Simulation summary

crystal & system & theory & remark & thermodynamic threshold (T = 0 K) [eV] \\
\hline
dipolar dissociation (DD) channel e⁻ + InF$_2$Br → F⁻ + [InFBr]⁺ + e⁻ (gas phase) & - & ωB97M-V//ωB97X-D3(BJ) & not checked against measurements & 9.40 \\
the gas-phase dissociative electron attachment e⁻ + SiH3(iPr) → SiH2(iPr) + H⁻ & - & B2GP-PLYP-D3(BJ)//ωB97X-D3(BJ) & not checked against measurements & 3.33 \\
F⁺ fragment ion production via e⁻ + MoH$_2$F$_3$ → MoH$_2$F$_2$ + F⁺ + 2e⁻ in the gas phase & - & r²SCAN-D4//ωB97X-D3(BJ) & not checked against measurements; a ground state's spin is unsure & 22.02 \\
the gas-phase dissociative electron attachment e⁻ + CH2NMe2 → NMe2 + CH2⁻ & parent molecule: dimethylaminomethyl radical & CCSD(T)//ωB97X-D3(BJ) & not checked against measurements & 3.45 \\
gas-phase dissociative ionization e⁻ + InBr3(OMe2) → InBr3⁺ + Me2O + 2 e⁻ & - & PBE0-D3(BJ)//ωB97X-D3(BJ) & not checked against measurements & 10.91 \\
dissociative electron attachment to gas-phase WO₂(OH)₂ yielding O⁻ and WO(OH)₂ & - & ωB97M-V//ωB97X-D3(BJ) & not checked against measurements & 5.36 \\
the gas-phase dissociative ionization e⁻ + MgEt(OH) → Mg(OH) + C2H5⁺ + 2 e⁻ & - & B2GP-PLYP-D3(BJ)//ωB97X-D3(BJ) & not checked against measurements & 10.43 \\
gas-phase dissociative electron attachment e⁻ + TaCl4(acac) → TaCl4⁻ + acac & acac: acetylacetonato & r²SCAN-D4//ωB97X-D3(BJ) & not checked against measurements; a ground state's spin is unsure & 2.70 \\
F⁺ fragment ion production via e⁻ + GaF(OH) → Ga(OH) + F⁺ + 2e⁻ in the gas phase & - & PBE0-D3(BJ)//ωB97X-D3(BJ) & not checked against measurements & 20.61 \\
e + SeH(C2H3) → SeH + C$_2$H$_3$⁻ (dissociative attachment, gas phase) & - & ωB97M-V//ωB97X-D3(BJ) & not checked against measurements & 2.36 \\
gas-phase negative ion formation via e⁻ + RuH$_2$(CO)$_4$ → RuH(CO)$_4$ + H⁻ & - & r²SCAN-D4//ωB97X-D3(BJ) & not checked against measurements & 2.28 \\
the gas-phase dissociative ionization e⁻ + Mo(NtBu)(NMe2)2 → Mo(NMe2)2 + NtBu⁺ (rearranged) + 2 e⁻ & - & r²SCAN-D4//ωB97X-D3(BJ) & not checked against measurements; a ground state's spin is unsure & 10.34 \\